[DFT-r2SCAN] PbZr3O7 (P2_1/m, no. 11), substitutional F on the O site (F_{O}) (site 6 of 7), substitution level 1/28: ΔE_sub = 1.71 eV
[DFT-HSE06] Cu2HgSnS4 (I-42m, no. 121), substitutional Ge on the Cu site (Ge_{Cu}), substitution level 1/8: ΔE_sub = 2.59 eV
[DFT (LDA)] ordered Sn0.125Ge0.625Si0.25 (P3m1, no. 156), substitutional As on the Si site (As_{Si}) (site 4 of 4), substitution level 1/12 (remark: doubtful: it includes the strain energy of another functional's geometry): ΔE_sub = 0.41 eV
[DFT-HSE06] SrCu2O2 (Fddd, no. 70), substitutional Se on the Cu site (Se_{Cu}), substitution level 1/12 (remark: doubtful: it includes the strain energy of another functional's geometry): ΔE_sub = 1.38 eV
[OFR2] KSrNb2O6 (Cmmm, no. 65), substitutional Se on the O site (Se_{O}) (site 2 of 2), substitution level 1/18 (remark: doubtful: it includes the strain energy of another functional's geometry): ΔE_sub = 5.50 eV
[DFT-HSE06] clinopyroxene MgGeO3 (C2/c, no. 15), substitutional Sc on the Mg site (Sc_{Mg}) (site 2 of 2), substitution level 1/8 (remark: doubtful: it includes the strain energy of another functional's geometry): ΔE_sub = 0.02 eV
[DFT-PBEsol] Sc3In2AlN6 (P2/m, no. 10), substitutional Si on the In site (Si_{In}), substitution level 1/4: ΔE_sub = -1.05 eV
[DFT-PBEsol] Pd5AuIn4 (P4/mmm, no. 123), substitutional Cu on the Au site (Cu_{Au}), substitution level 1/4: ΔE_sub = 0.18 eV
[r²SCAN+rVV10] MoOCl3 (C2, no. 5), substitutional P on the O site (P_{O}), substitution level 1/6: ΔE_sub = 4.44 eV
[DFT-PBEsol] CsCdInP2 (C2/m, no. 12), substitutional S on the P site (S_{P}) (3-fold site), substitution level 1/12: ΔE_sub = -0.77 eV
[DFT-r2SCAN] Hf3CSb (Cmcm, no. 63), substitutional O on the C site (O_{C}), substitution level 1/6: ΔE_sub = -2.44 eV
[AM05] YRu2CP (C2/c, no. 15), substitutional La on the Y site (La_{Y}), substitution level 1/6 (remark: doubtful: it includes the strain energy of another functional's geometry): ΔE_sub = 0.41 eV
[DFT-PBEsol] AuCu (Pmma, no. 51), substitutional Cd on the Au site (Cd_{Au}), substitution level 1/16: ΔE_sub = 0.03 eV
[PET-OMat-S (machine-learned potential)] Y2IrNi3As4 (P-4m2, no. 115), substitutional Si on the As site (Si_{As}) (site 1 of 3), substitution level 1/16: ΔE_sub = -0.23 eV
[DFT-PBEsol] Sc2Ir2O7 (Fd-3m), Bi substituting for Ir, 1 in 8: ΔE_sub = -0.18 eV
[DFT-r2SCAN] Ca2Rh4NiB4 (Fmmm, no. 69), substitutional Zr on the Ca site (Zr_{Ca}), substitution level 1/8: ΔE_sub = 0.57 eV
[DFT (LDA)] Ga4AlP3Sb2 (Cm, no. 8), substitutional In on the Ga site (In_{Ga}) (site 2 of 4), substitution level 1/12 (remark: doubtful: it includes the strain energy of another functional's geometry): ΔE_sub = 0.46 eV
[DFT-r2SCAN] ZrWMo2S8 (P-6m2, no. 187), substitutional Cr on the Mo site (Cr_{Mo}), substitution level 1/6 (remark: doubtful: it includes the strain energy of another functional's geometry): ΔE_sub = 1.37 eV
[r²SCAN-L] Rb2Zn3S4 (Ibam, no. 72), substitutional Te on the S site (Te_{S}), substitution level 1/16 (remark: doubtful: it includes the strain energy of another functional's geometry): ΔE_sub = 1.00 eV
[DFT-PBEsol] Sc2Ir5P2 (P4/mmm, no. 123), substitutional Au on the Ir site (Au_{Ir}) (14-fold site), substitution level 1/20: ΔE_sub = -0.10 eV
[DFT-PBEsol] MoN (P63/mmc), Ta substituting for Mo (site 2 of 2), 1 in 16: ΔE_sub = -1.66 eV
[DFT-PBEsol] Hf3Cu4Si2 (P-62m, no. 189), substitutional Ni on the Cu site (Ni_{Cu}) (12-fold site), substitution level 1/12: ΔE_sub = -0.51 eV
[DFT-r2SCAN] InAlB4N6 (P3m1, no. 156), substitutional Zn on the Al site (Zn_{Al}), substitution level 1/4: ΔE_sub = 3.33 eV
[DFT-r2SCAN] chalcopyrite CdSiP2, substitutional Ge on the Si site (Ge_{Si}), substitution level 1/8: ΔE_sub = 0.49 eV